Computed values

When the recoil ejection of SiCl3 from the surface of HCl-modified H:Si0.5Ge0.5(100)-(2×1) (3.3 added HCl/nm², originally one H per dimer atom) (outward momentum normal to the surface imparted to the entire SiCl3 moiety, attached via 1 Si–Ge bond with its Si lying 1.19 Å beneath the topmost atom, 1.22 nm² simulation cell, 0 K) is calculated with r²SCAN molecular dynamics (remark: not checked against measurements), the outward translational energy of desorbed SiCl3 (estimated, 4.139 eV recoil) is 0.21 eV.